DFT results

Formula & Space group & System & Method & Volume [Å³/atom] \\
\hline
Si5C3Sn2 & Imm2 & - & SevenNet-l3i5 (machine-learned potential) & 15.9 \\
ZnPt2ScCa & I-4m2, No. 119 & - & DFT (r2SCAN) & 20.1 \\
In3GaBi4 & I-42m & - & DFT (PBEsol) & 36.3 \\
NS & P21/c, No. 14 & under an applied pressure of 6 GPa & HSE06+D3 & 13.8 \\
AlWNb & Imma, No. 74 & - & DFT (r2SCAN) & 16.5 \\
Na2CsH3 & Immm, No. 71 & - & DFT (LDA) & 17.9 \\
LaIn2NC2 & P-3m1 & - & hybrid DFT (HSE06) & 15.1 \\
AlCuNiTi & F-43m, No. 216 & (001)-plane biaxial strain: +0.5% & hybrid DFT (HSE06) & 13.0 \\
Pb2SnSTeSe & C2 & - & rev-vdW-DF2 & 30.9 \\
Zn2Cd3S5 & I-4m2, No. 119 & - & DFT (PBEsol) & 22.4 \\
ScZrLa2Ge2 & Immm, No. 71 & under an applied pressure of 8 GPa & hybrid DFT (HSE06) & 23.3 \\
TlAlSb2 & I-42d, No. 122 & - & PET-MAD-S 1.6 (machine-learned potential) & 33.2 \\